Simulation summary

* ordered NiGe0.5Si0.5 [No. 11], (001) surface, t_film = 11.5 Å: r2SCAN (remark: doubtful: it includes the strain energy of another functional's geometry) surface energy σ 1.5 J/m2